DFT results

We ran scalar-relativistic ωB97M-V on an isolated system of one neutral tungsten atom and one neutral mercury atom (lowest electronic state found, spin-unrestricted) (remark: unlike r2SCAN's) and found that its net number of unpaired electrons at 0.8 Å is 2 and its net number of unpaired electrons at 2 Å is 4.
When an isolated system of one neutral tin atom and one neutral lead atom (lowest electronic state found, spin-unrestricted) is calculated with scalar-relativistic ωB97M-V (remark: unlike r2SCAN's), the net number of unpaired electrons at 0.5 Å is 2.
When an isolated system of one neutral gallium atom and one neutral tantalum atom (lowest electronic state found, spin-unrestricted) is calculated with scalar-relativistic r2SCAN, the net number of unpaired electrons at 2.4 Å is 4.
We ran scalar-relativistic PBE0 on an isolated system of one neutral iron atom and one neutral tellurium atom (lowest electronic state found, spin-unrestricted) (remark: unlike r2SCAN's) and found that its net number of unpaired electrons at 1 Å is 0.00 and its net number of unpaired electrons at 1.5 Å is 4.
We ran scalar-relativistic MP2 on an isolated system of one neutral argon atom and one neutral zirconium atom (lowest electronic state found, spin-unrestricted) (remark: unlike r2SCAN's) and found that its net number of unpaired electrons at 2.4 Å is 2, its net number of unpaired electrons at 2.6 Å is 2, its net number of unpaired electrons at 2.8 Å is 2 and its net number of unpaired electrons at 3 Å is 2.
We ran scalar-relativistic PBE0 on an isolated system of one neutral titanium atom and one neutral indium atom (lowest electronic state found, spin-unrestricted) (remark: unlike r2SCAN's) and found that its net number of unpaired electrons at 1.8 Å is 5.
When an isolated system of one neutral scandium atom and one neutral rhodium atom (lowest electronic state found, spin-unrestricted) is calculated with scalar-relativistic LDA (remark: unlike r2SCAN's), the net number of unpaired electrons at 0.45 Å is 2 and the net number of unpaired electrons at 0.5 Å is 2.
We ran scalar-relativistic CCSD(T) on an isolated system of one neutral boron atom and one neutral copper atom (lowest electronic state found, spin-unrestricted) (remark: unlike r2SCAN's) and found that its net number of unpaired electrons at 1.2 Å is 0.00, its net number of unpaired electrons at 1.3 Å is 0.00 and its net number of unpaired electrons at 1.4 Å is 0.00.
When an isolated system of one neutral hafnium atom and one neutral tungsten atom (lowest electronic state found, spin-unrestricted) is calculated with scalar-relativistic r2SCAN, the net number of unpaired electrons at 0.4 Å is 2, the net number of unpaired electrons at 0.45 Å is 2, the net number of unpaired electrons at 0.6 Å is 0.00, the net number of unpaired electrons at 0.7 Å is 0.00, the net number of unpaired electrons at 0.8 Å is 0.00 and the net number of unpaired electrons at 0.9 Å is 0.00.
We ran scalar-relativistic r2SCAN on an isolated pair of neutral Cr and Rb atoms (lowest electronic state found, spin-unrestricted) and found that its net number of unpaired electrons at 0.6 Å is 1, its net number of unpaired electrons at 0.7 Å is 1, its net number of unpaired electrons at 0.8 Å is 1, its net number of unpaired electrons at 0.9 Å is 1, its net number of unpaired electrons at 1 Å is 3 and its net number of unpaired electrons at 1.1 Å is 3.
When an isolated system of one neutral carbon atom and one neutral scandium atom (lowest electronic state found, spin-unrestricted) is calculated with scalar-relativistic ωB97M-V (remark: unlike r2SCAN's), the net number of unpaired electrons at 0.2 Å is 1.
We ran scalar-relativistic r2SCAN on an isolated system of one neutral sodium atom and one neutral gallium atom (lowest electronic state found, spin-unrestricted) and found that its net number of unpaired electrons at 0.45 Å is 2, its net number of unpaired electrons at 0.5 Å is 2, its net number of unpaired electrons at 0.6 Å is 0.00, its net number of unpaired electrons at 0.7 Å is 4, its net number of unpaired electrons at 0.8 Å is 2 and its net number of unpaired electrons at 0.9 Å is 2.